r2SCAN+rVV10 predicts that W2Be10C7 (space group No. 160) has a net magnetic moment μ of 0.00 μB per atom.

r2SCAN predicts that Cs3AgF4 (space group No. 221) has a theoretical density of 4.97 g/cm³, a decomposition energy (negative if stable) of 153 meV per atom and a cohesive energy per atom of 3.35 eV atom⁻¹.

rev-vdW-DF2 gives PBrCl4 (space group P-43m) a volume of 32.1 Å^3/atom.

derived from the RPA on formation and cohesion (on PBEsol's orbitals) predicts that Zn2VN3 (space group No. 36) has a ΔEf per N atom (RPA) of -0.78 eV.

LDA gives LiNiF3 (space group No. 62) a calculated energy band gap of 1.08 eV.

r2SCAN gives Sr2NiH5 (space group No. 31) an energy of the lowest non-ferromagnetic order relative to the ferromagnetic state of -25 meV per magnetic atom.

r2SCAN+D4 predicts that LaAlGeI2 (space group R3m) has a net magnetic moment μ of 0.00 μB per atom.

r2SCAN predicts that Cs4MoO4(O2) (space group No. 5) has a volume of 26.7 Å^3/atom.

r2SCAN predicts that K3Cu8S8 (space group No. 44) has a theoretical density of 4.12 g/cm³, a decomposition energy (negative if stable) of 31 meV per atom, a cohesive energy per atom of 3.60 eV atom⁻¹ and a N(EF) of 0.66 per eV per atom.

r2SCAN predicts that LaLuS3 (space group No. 63) has an electronic dielectric permittivity εel (r2SCAN meta-GGA) of 6.63.

r2SCAN predicts that NaCdVO4 (space group No. 63) has a theoretical density of 4.44 g/cm³, a decomposition energy (negative if stable) of -47 meV per atom and a cohesive energy per atom of 4.80 eV atom⁻¹.

r2SCAN gives KInSn2 (space group P212121) a theoretical density of 5.06 g/cm³, a decomposition energy (negative if stable) of -1 meV per atom and a cohesive energy per atom of 2.72 eV atom⁻¹.